{"formula": "HgBeSe2", "sg": "I-42d", "xc": "DFT (r2SCAN)", "density [g/cm3]": 6.82, "energy above the lowest-energy combination of other phases [meV atom⁻¹]": 30, "atomization energy per atom [eV atom⁻¹]": 2.90}